According to DD-RSH-CAM, a Cu-on-Mg substitution in normal spinel magnesium aluminum oxide (remark: this method missed its lab check on levels) has an E_ZPL (hole capture, initial charge -1) of 6.61 eV, a lattice relaxation energy for hole capture by the -1 charge state of 1.14 eV, a ⟨ħω⟩ (h⁺ capture, initial q = -1) of 88 meV, a lower bound on the HR factor for hole capture at charge -1 of 12.8, a classical energy barrier for hole capture by multiphonon emission at charge -1 of 6.60 eV and a vertical emission energy for radiative hole capture by the -1 state of 5.47 eV.
According to hybrid DFT (HSE06), a Ru-on-B substitution in h-boron nitride in P63/mmc, No. 194 has an E_ZPL (hole capture, initial charge -1) of 3.38 eV, a lattice relaxation energy for hole capture by the -1 charge state of 0.82 eV, a ⟨ħω⟩ (h⁺ capture, initial q = -1) of 89 meV, a classical energy barrier for hole capture by multiphonon emission at charge -1 of 2.02 eV, a vertical emission energy for radiative hole capture by the -1 state of 2.57 eV and an emission bandwidth at 300 K for hole capture by a center of charge -1 of 0.66 eV.